Computed values

Within PET-MAD (a learned potential), a Σ5 twist (100) grain boundary in Cu is found to have an excess volume of 0.289 Å.